Computed values

formula	space group	functional	remark	magnetic moment [Bohr magnetons per atom]
Ag12Mo4O17	R-3m	r²SCAN+U	-	0.00
Hf2Si3Se	Cmcm	r2SCAN	-	0.00
LaBi12Sc11O36	P1	r2SCAN	-	0.00
PtTi₄O₁₀	I4₁/a, No. 88	r2SCAN	-	0.00
Cu2Ga3	P4/mmm	r²SCAN+rVV10	-	0.00
PtRuP₈F₂₄	Amm2, No. 38	HSE06+D3	-	0.00
Y₂OsI₂	R3̄m, No. 166	r²SCAN+rVV10	-	0.00
Bi2Ga4O9	Pbam	r²SCANh	-	0.00
Zn₂Ti₅O₁₂	P6₃mc, No. 186	HSE06	-	0.00
La₃O₄	P3̄m1, No. 164	r2SCAN	-	0.00
Sc₄V₆C₉	Cm, No. 8	r2SCAN	-	0.00
Rb3AlO3	P21/c	r2SCAN	-	0.00
AgInGeS₄	I4̄, No. 82	r2SCAN	-	0.00
Li₄Sr₃Si₂N₆	C2/m, No. 12	r2SCAN	-	0.00
BaSrSc₂Rh₄	P4/mmm, No. 123	r2SCAN	-	0.00
La₁₃Ir₃O₂₄	R3̄, No. 148	HSE06	-	0.00
PtGe2O6	P21/c	r2SCAN	-	0.00
TlAuS2	Imma	HSE06	-	0.00
Ba₄WO₇	P2₁, No. 4	B3LYP	-	0.00
RaBa(O₂)₂	P2₁/m, No. 11	r²SCAN+rVV10	-	0.00
Lu₁₅Ga₅Sn₄	Cmcm, No. 63	r2SCAN	-	0.00
LiNbO3-type ZnGeO3	R3c	r2SCAN	-	0.00
Ca₇PbSe₆S₂	P4/mmm, No. 123	r²SCAN+rVV10	-	0.00
Ag₈Ru₈O₂₇	C222, No. 21	r2SCAN	-	0.00
Na₂Sr₃LaCuZn₄GeSi₄	R3m, No. 160	r²SCAN+rVV10	-	0.00
BaSmPt4	F-43m	r2SCAN	4f moments left out	0.00
CrBO3	R-3c	r²SCAN+U	the magnetic order is undecided	0.60
Cs₃K(TeO₃)₂	P3̄m1, No. 164	r²SCAN+rVV10	-	0.00
FeCo₃Ga₂	P4/mmm, No. 123	r2SCAN	-	0.87
NiAs-type cobalt arsenide	-	r2SCAN	-	0.00
Cu₂ReCl₆	P2₁/c, No. 14	r²SCAN+rVV10	-	0.00
LaLuO3	Cm	r2SCAN	-	0.00